Compound	Symmetry	Case	Functional	Remark	Result
AlCl2I(ads) → AlClI(ads) + Cl(ads) on RhAl(110) with mixed Al/Rh termination	-	-	r²SCAN+rVV10//rev-vdW-DF2	the same calculation in rev-vdW-DF2 missed its lab check; a pose with a barely broken bond is lower; the saddle has no imaginary mode on a rigid slab	forward barrier E_a,fwd, referenced to the adsorbed reactant 0.00 eV
gaseous Mo(CO)4(N2)	-	name: tetracarbonyl(dinitrogen)molybdenum	ωB97M-V//ωB97X-D3(BJ)	not checked against measurements	vertical electron affinity 1.39 eV; adiabatic electron affinity (AEA) 1.56 eV; negative-ion vertical detachment energy 1.78 eV
IGZO (InGaZnO4)	P2/m, monoclinic	indium–oxygen divacancy (V(In)–V(O)), Ga and Zn ordered in rows, charge 0, spin 1/2, on the In site with 6 O at a mean 2.19 Å and the O site with 3 In and 1 Zn at a mean 2.12 Å, about Cs symmetry, nucleus: In with 6 O at 2.09 to 2.26 Å, 2.22 Å from the atom with the most spin, mean of 2 alike	DD-PBE0 on HSE06 geometries	-	¹¹⁵In nuclear quadrupole coupling constant 155 MHz; atomic spin population (Voronoi partitioning) -0.005 electrons
clean InP(001)-(2×4) in the mixed-dimer model	-	neutral Si atom on P's site, 2.77 nm² surface cell	r²SCAN+rVV10	a carrier lies partly on the slab's underside	average Si–host bond length in the topmost atomic layer 2.61 Å; average Si–host bond length for Si in the third atomic layer 2.60 Å; mean length of the Si atom's bonds to the host (in the fifth atomic layer) 2.56 Å; mean length of the Si atom's bonds to the host (in the seventh atomic layer) 2.54 Å
hydrogenated amorphous silicon carbide (SiC:H) with 42% H (modelled as Si40C44H60)	-	reaction Si-Si + HF → Si-F + H-Si of one molecule with one Si-Si bond, at one 2.48 Å bond picked as typical, with the attacked Si bonded to 3 C and 1 Si, and the leaving Si to 3 C and 1 Si at angles of 99°, 107° and 110° to the bond	PBE0-D3(BJ) on r²SCAN+rVV10 geometries	not checked against measurements; the glass is a bond-switching model	energy of the pre-reaction complex relative to the gas-phase molecule and the bare glass -0.32 eV
NH3 adlayer on the Si-terminated TiSi(210) surface (b < c < a)	-	surface cell area 0.97 nm²	r²SCAN+rVV10//rev-vdW-DF2	not checked against measurements	mean adsorption energy per adsorbate at 1.0 per nm² (negative values mean binding) -1.30 eV; mean adsorption energy per adsorbate at 2.1 per nm² (negative values mean binding) -1.21 eV; mean adsorption energy per adsorbate at 3.1 per nm² (negative values mean binding) -1.14 eV; mean adsorption energy per adsorbate at 4.1 per nm² (negative values mean binding) -1.08 eV; mean adsorption energy per adsorbate at 5.1 per nm² (negative values mean binding) -0.89 eV; mean adsorption energy per adsorbate at 6.2 per nm² (negative values mean binding) -0.76 eV
unimolecular decomposition of SiHFBrI(g) to SiHFI(g) and Br(g)	-	-	ωB97M-V//ωB97X-D3(BJ)	not checked against measurements	bond dissociation energy D_0 3.98 eV
amorphous Si3N4 with 4.3 NH2 and 4.3 NH per 100 Å² of surface	-	reaction N-H* + IiPr → N* and (IiPr·H)* (IiPr = 1,3-diisopropylimidazol-2-ylidene), 2.33 nm² supercell	r²SCAN+rVV10	one patch of a glass that a learned potential made; the slab has a lower form	net Bader charge of the reacting N atom at the TS -2.19 e; net Bader charge of the reacting H atom at the TS 0.42 e; net Bader charge of the reacting C atom at the TS 0.87 e